Simulation summary

| Formula | Space group | Case | Method | Remark | Formation energy [eV] |
|---|---|---|---|---|---|
| Pt2IrRuLa8 | P2/m | neutral Pt vacancy defect, 24-atom simulation cell, with respect to the elemental phases | r2SCAN+SOC | doubtful: it includes the strain energy of another functional's geometry | 2.79 |
| Sr$_{2}$SnSb$_{2}$ | P4/mbm, tetragonal | neutral Sn vacancy, 30-atom supercell, referenced to the pure elements | HSE06 | doubtful: it includes the strain energy of another functional's geometry | -0.34 |
| KNaZn$_{3}$O$_{4}$ | Cm, monoclinic | neutral Zn vacancy (site 3 of 3), 27-atom supercell, referenced to the pure elements | HSE06 | doubtful: it includes the strain energy of another functional's geometry | 5.94 |
| Y$_{6}$GaAs$_{2}$Se$_{3}$ | C2/m, monoclinic | neutral As on the Se site (site 1 of 2), 36-atom supercell, referenced to the pure elements | PBEsol | doubtful: it relaxed to a cell whose proportions differ from the given one's by over 8% | 0.70 |
| Sc3NiAl5 | P31m | neutral Ar interstitial, 27-atom cell, from the pure elements | HSE06 | doubtful: it includes the strain energy of another functional's geometry | 6.80 |
| Y$_{2}$Ni$_{4}$AlSi$_{3}$ | P$\bar{4}$m2, tetragonal | neutral Al on the Si site (4-fold site), 30-atom supercell, referenced to the pure elements | r2SCAN+SOC | doubtful: it includes the strain energy of another functional's geometry | 0.55 |
| Ba$_{5}$Sr$_{4}$ | I4/mmm, tetragonal | neutral Ba vacancy (next to 8 Ba), 27-atom supercell, Ba-rich conditions | PBEsol | - | 0.98 |
| NbVCo$_{2}$Ge$_{2}$ | Pm, monoclinic | neutral Nb on the vanadium site (site 2 of 4), 48-atom supercell, referenced to the pure elements | MACE-MPA-0 (machine-learned potential) | - | -0.31 |
| Au$_{9}$CuIn$_{2}$ | P4/mmm, tetragonal | neutral In vacancy, 24-atom supercell, referenced to the pure elements | HSE06 | doubtful: it includes the strain energy of another functional's geometry | 0.83 |
| Si$_{4}$C$_{3}$Ge | Pmc2$_{1}$, orthorhombic | neutral Ge on the Si site (next to 2 C), 32-atom supercell, referenced to the pure elements | r2SCAN+D3(BJ) | - | 0.65 |
| UNi$_{4}$Sn | F$\bar{4}$3m, cubic | neutral Ni vacancy, 24-atom supercell, referenced to the pure elements | PBEsol | - | 1.41 |
| Bi$_{2}$Sb$_{2}$S$_{3}$Te$_{3}$ | C2/m, monoclinic | neutral S vacancy (6-fold site), 30-atom supercell, referenced to the pure elements | r2SCAN+D3(BJ) | - | 2.36 |
| V6WSi | Pm-3 | neutral V vacancy, 32-atom cell, from the pure elements | HSE06 | doubtful: it includes the strain energy of another functional's geometry | 3.42 |
| Cs$_{3}$RbAg$_{2}$P$_{2}$ | Pm, monoclinic | neutral P vacancy (9-fold site), 32-atom supercell, referenced to the pure elements | PBEsol+D3 | doubtful: it includes the strain energy of another functional's geometry | 3.23 |
| Pt$_{9}$CuZn$_{2}$ | P4/mmm, tetragonal | neutral Cu on the Pt site (site 1 of 4), 48-atom supercell, referenced to the pure elements | PET-OMat-S (machine-learned potential) | - | 0.02 |
| RuNi$_{6}$Zn | P4/mmm, tetragonal | neutral Ni vacancy (next to 8 Ni, 2 Ru and 2 Zn), 32-atom supercell, referenced to the pure elements | r2SCAN | doubtful: the cells may be in different spin or electronic states, so their differences needn't come from the stated change | -0.05 |